First-principles data

When the band of the symmetric N-C stretch of CH3 bonded to N (3 modes per cell) at the reacting site after the step La-O-H* + Hf(NMe2)4 → La-O-Hf(NMe2)3* + HNMe2 (earlier: LaCp3 binds at O-H and loses Cp as CpH, then H2O replaces the grafted group's Cp with OH, releasing CpH (twice)) on alpha-cristobalite SiO₂ (101) surface carrying 4.9 × 10¹⁴ single silanols/cm² (simulation cell of 1.6 nm²) is calculated with rev-vdW-DF2 (remark: such values missed their lab check in r2SCAN+rVV10; other bonds also changed, which the equation doesn't show; the product may have lower forms), the harmonic wavenumber (intensity-weighted mean) is 935 cm-1. We ran rev-vdW-DF2 on the band of the symmetric Si-N stretch of NH bonded to two Si (mixed with the motion of the slab's own bonds; bend of SiH bonded to two Cl and N; one mode per cell) at the reacting site after the step N-H* + SiHCl3 → N-SiHCl2* + HCl on β-Si₃N₄(0001) with NH₂ and NH coverages of 6.0 and 6.0 nm⁻² (simulation cell of 1.5 nm²) (remark: such values missed their lab check in r2SCAN+rVV10; the product may have lower forms; less sure, as it couples to atoms that were held) and found that its harmonic wavenumber is 750 cm-1. When the band of the Al-O stretch of OH bonded to two Al (one mode per cell) at the reacting site after the step O-SiMe3* + AlMe3 → O-AlMe2* + SiMe4 (earlier: SiMe3(NMe2) binds at O-H and loses NMe2 as HNMe2) on hydroxylated alpha-Al₂O₃ (0001) carrying 15.3 × 10¹⁴ bridging OH/cm² (simulation cell of 1.4 nm²) is calculated with DFT-PBEsol (remark: such values missed their lab check in r2SCAN+rVV10; the product may have lower forms; less sure, as it couples to atoms that were held), the harmonic wavenumber is 661 cm-1. When the band of the bend of OH bonded to two Ir (2 modes per cell) at the reacting site after the step H2O → OH* + H* (H2O dissociates at a bond to H) on adsorbate-free Ir(111) (simulation cell of 1.0 nm²) is calculated with DFT-PBEsol (remark: such values missed their lab check in r2SCAN+rVV10; the product may have lower forms), the harmonic wavenumber (intensity-weighted mean) is 756 cm-1. We ran HSE06 at r2SCAN's lattice on a pair made of the oxygen self-interstitial and the oxygen self-interstitial in ferroelectric orthorhombic hafnium oxide (charge +2, at a 3-fold site of O, C1 symmetry, local vibrational mode: the highest of 3, mainly a stretch of O-O) (remark: its lab check passed, but had no case like this) and found that its harmonic wavenumber is 1047 cm-1. We ran r2SCAN+rVV10 on the band of the antisymmetric C-H stretch of CH3 bonded to Ga (4 modes per cell) at the reacting site before the step O-GaMe2* + H2O → O-GaMe(OH)* + CH4 (earlier: GaMe3 binds at O-H and loses Me as CH4) on amorphous InGaZnO₄ surface with 6.9 OH groups per nm² (simulation cell of 1.2 nm²) (remark: such values missed their lab check in r2SCAN+rVV10; one small patch, and a learned potential made the glass) and found that its harmonic wavenumber (intensity-weighted mean) is 3102 cm-1, its anharmonic wavenumber (Morse estimate) is 2973 cm-1 and its harmonic wavenumber with D in place of H is 2294 cm-1. We ran HSE06 at r2SCAN's lattice on a pair made of boron on the gallium site and interstitial hydrogen in GaAs (gallium arsenide) (charge +1, Cs symmetry, local vibrational mode: the 3rd highest of 6) (remark: the structure may be metastable in r2SCAN) and found that its harmonic wavenumber (64-site cell, one k-point) is 539 cm-1. When the band of the wag of BH2 bonded to two Ge (one mode per cell) at the reacting site after the step B2H6(g) → BH3* + BH3(g) (at two bonded surface atoms (bare Ge and bare Ge)) on H-terminated Si(110) (apart from the reaction site) (simulation cell of 1.3 nm²) is calculated with rev-vdW-DF2 (remark: the product may have lower forms), the harmonic wavenumber is 673 cm-1. We ran rev-vdW-DF2 on the band of the antisymmetric deformation of CH3 bonded to Pt (6 modes per cell) at the reacting site after the step Pt(MeCp)Me3 → C9H15Pt* + H* (Pt(MeCp)Me3 dissociates at a C-H bond of the ring's methyl) on adsorbate-free Ru(0001) (simulation cell of 1.0 nm²) (remark: such values missed their lab check in r2SCAN+rVV10; the product may have lower forms) and found that its harmonic wavenumber (intensity-weighted mean) is 1402 cm-1. When the band of the C-H stretch of CH3 bonded to N (the 3rd highest in wavenumber of 3 such; one mode per cell) at the reacting site after the step Hf(NMe2)4 → Hf(NMe2)3* + NMe2* on bare buckled-dimer Ge(100)-p(2×2) surface (simulation cell of 1.3 nm²) is calculated with DFT-PBEsol (remark: another conformer than in r2SCAN+rVV10; the product may have lower forms), the harmonic wavenumber is 2822 cm-1. When the band of the torsion of NH2 bonded to Al (mixed with the wag of NH2 bonded to Al; rock of NH2 bonded to Al; one mode per cell) at the reacting site before the step N-H* + MoO2Cl2 → N-MoO2Cl* + HCl on AlN(101̄0) fully covered with Al–NH₂ and N–H groups (one adsorbate per top-layer Al or N) (simulation cell of 0.9 nm²) is calculated with DFT-PBEsol (remark: less sure, as it couples to atoms that were held), the harmonic wavenumber is 622 cm-1. When a pair made of gallium on the hafnium site and silicon on the hafnium site in ordered Hf₀.₅Zr₀.₅O₂ (Pc) (polar orthorhombic phase, Hf and Zr in alternate (001) planes, charge -1, C1 symmetry, local vibrational mode: the 3rd highest of 3) is calculated with DFT-r2SCAN (remark: its lab check passed, but had no case like this), the harmonic wavenumber is 837 cm-1, the harmonic wavenumber (³⁰Si in place of ²⁸Si at the defect's Si) is 826 cm-1 and the harmonic wavenumber (¹⁸O in place of ¹⁶O at an O 1.66 Å from the defect's Si) is 823 cm-1.